Task: estimate the B3LYP-D4/C-PCM with 12 explicit outer waters result for the aqueous [NbO(O2)2(H2O)2]⁻ ion (roughly pentagonal bipyramidal, singlet, ligand bound by 4 O; ligand, in any protonation state: peroxide).
Answer: mean Nb–O_ligand bond distance 2.018 angstrom, average Nb–O(oxo) bond length 1.771 angstrom, d_avg(Nb–OH₂) 2.275 angstrom, number of H-bonds donated to outer-shell waters 4 and number of hydrogen bonds accepted from outer-sphere water molecules 7